Simulation summary

Crystal; Symmetry; Theory; Remark; Result
tetragonal Nb6CoRh; P-4m2; MACE-MPA-0 (machine-learned potential); without LO-TO splitting; highest zone-center phonon 268 cm-1
monoclinic MnRu2Co3; C2/m; DFT-r2SCAN; doubtful; volume 12.6 Å³/atom
orthorhombic Y6Rh2Al5SnGe4; Amm2; rev-vdW-DF2; -; density of states within about 0.4 eV of the Fermi level 0.367 states/eV per atom
U2Mn; P6/mmm; DFT-r2SCAN; doubtful; "elastic constant C12 100.3 GPa; elastic constant C13 -9.39 GPa; elastic constant C33 366.2 GPa; elastic constant C44 153.9 GPa; largest spin moment on one atom 3.194 μB; Poisson's ratio (Hill average) 0.103"